Within r²SCAN with HSE06 band edges, an oxygen vacancy in α-niobium dioxide (I4₁/a, #88) (site 16f at 0.12 0.01 0.26) (remark: further charges may be stable; The perfect crystal gains by a distortion that a defect or a carrier set off in another calculation, so it is probably unstable at 0 K, and these numbers are for the undistorted form) is found to have a charge-state transition level (2+/+) referenced to the VBM of 0.50 eV, a charge-state transition level (2+/+) under the CBM of 1.00 eV, a charge-state transition level (+/0) referenced to the VBM of 0.87 eV and a charge-state transition level (+/0) under the CBM of 0.63 eV.

Within HSE06, europium incorporated on the lanthanum sublattice in La₂ZnPtO₆ (P2₁/c, #14) is found to have a charge-state transition level (0/-) referenced to the VBM of 2.74 eV and a charge-state transition level (0/-) under the CBM of 0.61 eV.

Within HSE06, Ca vacancy in anti-Ruddlesden-Popper Ca4Sb2O (I4/mmm) (site 4c at 0 0.5 0) is found to have a charge-state transition level (0/-) referenced to the VBM of 0.01 eV, a charge-state transition level (0/-) under the CBM of 1.53 eV, a charge-state transition level (-/2-) referenced to the VBM of 0.05 eV and a charge-state transition level (-/2-) under the CBM of 1.49 eV.

Within r²SCAN with HSE06 band edges, P on Si's site in NaCaSiO3(OH) (P21) is found to have a charge-state transition level (+/-) referenced to the VBM of 5.13 eV and a charge-state transition level (+/-) under the CBM of 1.16 eV.

Nitrogen incorporated on the sulfur sublattice in CdZn₄S₅ (P3m1, #156) (site 1b at 1/3 2/3 0.39) was studied in r²SCAN with HSE06 band edges, where its charge-state transition level (0/-) referenced to the VBM equals 0.23 eV and its charge-state transition level (0/-) under the CBM equals 2.33 eV.

Within HSE06, an oxygen vacancy in anti-Ruddlesden–Popper Ca₄Bi₂O (remark: further charges may be stable) is found to have a charge-state transition level (+/0) referenced to the VBM of 0.78 eV and a charge-state transition level (+/0) under the CBM of 0.65 eV.

Within HSE06, interstitial H in PtGeSe (Pca21) is found to have a charge-state transition level (+/0) referenced to the VBM of 0.85 eV and a charge-state transition level (+/0) under the CBM of 0.00 eV.

Within r²SCAN with HSE06 band edges, Sb on Ge's site in Li2GeO3 (Cmc21) (remark: further charges may be stable) is found to have a charge-state transition level (+/-) referenced to the VBM of 3.55 eV and a charge-state transition level (+/-) under the CBM of 2.12 eV.